Simulation summary

Crystal, System, Method, Remark, Quadrupole coupling C_Q of ¹⁷O [MHz]
glassy InGaZnO4, "O atom (bonded to 2 Ga and 1 Zn; 2.76 Å from the defect) at an O vacancy holding one H (charge -1; as H on metal; the missing O was bonded to 2 Ga and 1 Zn; nearest metals Ga at 1.5 Å, Ga at 1.5 Å, Zn at 2.0 Å, Zn at 3.8 Å and In at 3.8 Å)", HSE06 on r²SCAN geometries, "such values missed their lab check; a learned potential made the glass; metals trap two of the electrons, and in HSE06 such forms are almost never as stable as charge +1", 5.57